At the DD-PBE0 on HSE06 geometries level, a Cd-on-Sn substitution in tetragonal rutile SnO2 (charge 0, spin 1, about D2h symmetry, nucleus: Sn with 6 O at 2.06 to 2.07 Å, 4.21 Å from the atom with the most spin, mean of 8 alike) (remark: the isotropic part lacks core polarization) shows an isotropic ¹¹⁹Sn hyperfine coupling constant A_iso of 11.0 MHz and an A_dip(¹¹⁹Sn) (A∥ = A_iso + 2A_dip) of -0.23 MHz.